Relaxed structures from a DFT study of the gas-phase reaction Mo(MeCp)(CO)(NO) + SiH(OSiH3)3 → MoH(Si(OSiH3)3)(MeCp)(CO)(NO); second reactant: a molecular model of a hydride, surface modeled: silica

They can include metastable forms and fragments. Learned potentials proposed many of the starting structures.

A free molecule (7 C, 17 H, 1 Mo, 1 N, 5 O and 4 Si atoms, singlet), relaxed in ωB97X-D3(BJ):
35
pbc="F F F"
Mo -1.1 -0.812 0.699
C 1.691 -0.788 2.585
H 2.279 -0.427 1.73
H 2.163 -0.417 3.51
H 1.732 -1.886 2.598
C 0.273 -0.299 2.493
C -0.889 -0.945 3.017
H -0.904 -1.9 3.543
C -2.018 -0.108 2.765
H -3.049 -0.328 3.04
C -1.57 1.046 2.079
H -2.189 1.872 1.729
C -0.153 0.929 1.901
H 0.504 1.683 1.469
C -2.772 -1.814 0.152
O -3.708 -2.381 -0.167
H -1.768 -0.04 -0.698
N -0.111 -2.118 0.001
O 0.598 -2.951 -0.404
Si -1.167 -1.147 -3.345
H -1.244 -2.48 -2.698
H -0.718 -1.302 -4.749
H -2.52 -0.53 -3.323
O -0.082 -0.183 -2.577
Si -0.007 0.471 -1.071
O 1.617 0.52 -0.758
Si 2.91 -0.032 -1.613
H 4.094 0.071 -0.721
H 3.137 0.802 -2.821
H 2.722 -1.447 -2.017
O -0.451 2.052 -1.153
Si 0.473 3.404 -1.277
H 1.163 3.67 0.014
H -0.426 4.543 -1.584
H 1.492 3.272 -2.349

The reactants' complex (7 C, 17 H, 1 Mo, 1 N, 5 O and 4 Si atoms, singlet), relaxed in ωB97X-D3(BJ):
35
pbc="F F F"
Mo -1.707 -0.308 -0.027
C -2.836 2.441 -1.825
H -3.541 3.287 -1.807
H -2.958 1.916 -2.783
H -1.816 2.85 -1.781
C -3.099 1.52 -0.667
C -2.624 1.699 0.677
H -2.034 2.545 1.033
C -3.159 0.65 1.484
H -2.992 0.52 2.553
C -3.941 -0.196 0.645
H -4.493 -1.082 0.955
C -3.9 0.351 -0.674
H -4.396 -0.064 -1.551
C -1.612 -1.706 -1.479
O -1.559 -2.493 -2.303
N -0.738 -1.37 1.021
O -0.087 -2.035 1.734
Si 5.268 -0.698 -1.35
H 5.783 -0.11 -2.611
H 5.869 -2.041 -1.151
H 5.642 0.176 -0.208
O 3.634 -0.814 -1.478
Si 2.437 -1.043 -0.4
H 1.456 -1.975 -0.979
O 1.744 0.383 -0.063
Si 0.3 1.106 0.251
H 0.336 1.467 1.7
H 0.271 2.4 -0.486
H -0.524 0.196 -1.177
O 3.098 -1.671 0.946
Si 3.042 -1.509 2.58
H 2.18 -0.365 2.966
H 4.425 -1.262 3.065
H 2.532 -2.76 3.189

The reactants' complex (7 C, 17 H, 1 Mo, 1 N, 5 O and 4 Si atoms, singlet), relaxed in ωB97X-D3(BJ):
35
pbc="F F F"
Mo 1.123 -0.142 0.131
C 3.313 -1.237 2.404
H 3.675 -2.018 1.72
H 4.137 -0.961 3.081
H 2.501 -1.668 3.008
C 2.84 -0.033 1.639
C 3.322 0.399 0.366
H 4.106 -0.084 -0.216
C 2.666 1.64 0.041
H 2.825 2.234 -0.859
C 1.782 1.946 1.098
H 1.104 2.8 1.129
C 1.873 0.926 2.089
H 1.348 0.904 3.044
C 1.426 -0.671 -1.731
O 1.76 -0.998 -2.788
N 0.692 -1.794 0.598
O 0.532 -2.893 0.997
Si -1.766 0.69 1.311
H -1.162 1.694 2.213
H -1.704 -0.664 1.892
H -3.173 1.059 1.02
O -0.927 0.743 -0.137
Si -1.377 0.831 -1.737
H -0.342 1.557 -2.473
O -2.762 1.681 -1.776
Si -4.362 1.286 -1.831
H -4.565 -0.084 -1.29
H -5.108 2.262 -1.003
H -4.841 1.341 -3.233
O -1.649 -0.652 -2.312
Si -1.775 -2.191 -1.721
H -2.126 -2.127 -0.281
H -0.512 -2.928 -1.925
H -2.876 -2.849 -2.466
